Calculated properties

We ran r²SCAN on C on B's site next to N on B's site in h-BN (P63/mmc) (at the measured lattice, charge -1) (remark: such values missed their lab check) and found that its initial-state N 1s binding-energy shift from the perfect crystal (one atom 1.2 Å from the defect's centre) is -1.90 eV, its initial-state N 1s binding-energy shift from the perfect crystal (one atom 1.5 Å from the defect's centre) is -1.21 eV, its initial-state N 1s binding-energy shift from the perfect crystal (one atom 1.8 Å from the defect's centre) is -0.47 eV, its initial-state N 1s binding-energy shift from the perfect crystal (one atom 1.9 Å from the defect's centre) is 0.13 eV, its initial-state N 1s binding-energy shift from the perfect crystal (one atom 2.5 Å from the defect's centre) is -0.59 eV and its initial-state N 1s binding-energy shift from the perfect crystal (one atom 2.8 Å from the defect's centre) is 0.09 eV.
We ran r²SCAN on Hf on Si's site next to O on N's site in β-Si3N4 (P63/m) (charge +1, on the N site with 3 Si at 1.73 Å) (remark: such values missed their lab check) and found that its initial-state N 1s binding-energy shift from the perfect crystal (mean over 2 atoms 3.1 Å from the defect's centre) is 0.73 eV, its initial-state Si 2p binding-energy shift from the perfect crystal (one atom 3.2 Å from the defect's centre) is 0.32 eV, its initial-state N 1s binding-energy shift from the perfect crystal (mean over 2 atoms 3.3 Å from the defect's centre) is 0.75 eV and its initial-state N 1s binding-energy shift from the perfect crystal (one atom 3.5 Å from the defect's centre) is 0.50 eV.
We ran r²SCAN on a scandium atom occupying a gallium lattice site (ScGa) in gallium nitride (GaN) (q = 0) (remark: such values missed their lab check) and found that its initial-state N 1s binding-energy shift from the perfect crystal (mean over 3 atoms 2.1 Å from the defect's centre, the lower in value of 2 sorts there) is -0.44 eV, its initial-state N 1s binding-energy shift from the perfect crystal (one atom 2.1 Å from the defect's centre, the higher in value of 2 sorts there) is -0.38 eV, its initial-state N 1s binding-energy shift from the perfect crystal (one atom 3.2 Å from the defect's centre) is 0.12 eV and its initial-state N 1s binding-energy shift from the perfect crystal (mean over 2 atoms 3.7 Å from the defect's centre) is 0.04 eV.
When a beryllium atom occupying an aluminum lattice site next to a carbon atom occupying a nitrogen lattice site (BeAl–CN) in aluminum nitride (AlN) (q = 0) is calculated with r²SCAN (remark: such values missed their lab check), the initial-state N 1s binding-energy shift from the perfect crystal (mean over 3 atoms 2.2 Å from the defect's centre) is 0.00 eV, the initial-state N 1s binding-energy shift from the perfect crystal (one atom 3.3 Å from the defect's centre) is -0.08 eV, the initial-state N 1s binding-energy shift from the perfect crystal (one atom 3.9 Å from the defect's centre) is 0.03 eV and the initial-state N 1s binding-energy shift from the perfect crystal (mean over 3 atoms 4.0 Å from the defect's centre) is 0.22 eV.